| crystal | case | theory | remark | coverage-induced shift of the transition-state energy from its clean-surface value, both relative to the gas phase [eV] |
|---|---|---|---|---|
| reaction Rh(acac)(cod)* → Rh(acac)* + cod* on Rh(111) precovered with 5.7 NH per nm² | 1.57 nm² cell, acac: acetylacetonate, cod: 1,5-cyclooctadiene | optB88-vdW//rev-vdW-DF2 | the same calculation in rev-vdW-DF2 missed its lab check on clean surfaces' barriers; the clean surface's value is doubtful; only an estimate, as no saddle converged; it binds differently on the clean surface | 1.42 |